Simulation summary

Q: What does PBE0-D3(BJ) on r2SCAN+rVV10 geometries give for the reaction Sn-O + HBr → Sn-Br + H-O of one molecule with one Sn-O bond in amorphous SnO2 (at one 2.04 Å bond picked for a low transition state, with the attacked Sn bonded to 6 O, and the leaving O to 3 Sn at angles of 100° and 121° to the bond) (remark: a learned potential made the glass; the molecule splits at another bond first; the attacked bond doesn't fully break)?
A: The computed gap of the cell at Γ (in the product) is 2.40 eV.